Simulation summary

We ran PBEsol on a FeAs$_{4}$(001) slab (C2/m, monoclinic) (13.9-Å-thick slab) and found that its calculated band gap is 0.0 eV.
We ran LDA on the (010) surface of Bi3PS3 (P21/m) (10.2 Å film) and found that its calculated band gap is 0.2 eV.
When the (010) surface of CuGe2P3 (Cc) (11.3 Å film) is calculated with HSE06, the calculated band gap is 0.3 eV. When bulk CuGe2P3 (phase not stated) is measured, the band gap is 0.9 eV (298 K).
When a SnHgS$_{2}$(10$\bar{1}$0) slab (P$\bar{3}$m1, trigonal) (12.6-Å-thick slab) is calculated with HSEsol, the calculated band gap is 0.6 eV.